HSE gives defect complex of an oxygen vacancy and an added fluorine atom near the a-ZrO2/a-Al2O3 heterointerface (0.1 Å into the amorphous Al2O3 from interface 1) (remark: one site in one model; the glass itself may hold the carrier; involves a charge at which the stack's own anions bond to each other; this method missed its lab check) a (+3/+2) charge transition level above the VBM of amorphous ZrO2 of 0.22 eV.
TASK gives defect complex of an oxygen vacancy and an added nitrogen atom near the a-ZrO2/a-SiO2 heterointerface (0.3 Å into the amorphous ZrO2 from interface 1) (remark: one site in one model; the same calculation in HSE06 missed its lab check) a (+1/-1) charge transition level above the VBM of amorphous ZrO2 of 1.02 eV.